According to r2SCAN+rVV10, Fr2PdS2 (Immm) has a formation energy from the elements of -1.02 eV/atom.
At the r²SCAN level, monoclinic CoSn<sub>2</sub> (cobalt distannide) (C2/m, monoclinic) shows an average Bader volume per Co atom of 13.9 Å^3 and an average Bader volume per Sn atom of 23.6 Å^3.
According to r2SCAN+U, trigonal RbYPuCl<sub>6</sub> (rubidium yttrium plutonium chloride) (P-31c, trigonal) has a shortest Y–Cl bond length of 2.65 Å, a shortest Pu–Cl bond length of 2.87 Å and a shortest Rb–Cl bond length of 3.31 Å.
At the r2SCAN+rVV10 level, trigonal BaCs<sub>3</sub>Ge<sub>2</sub>Br<sub>9</sub> (P-3m1, trigonal) shows an energy above the hull (EAH) of 64 meV/atom, an energy of cohesion of 3.28 eV/atom and a ρ of 4.10 g/cm3.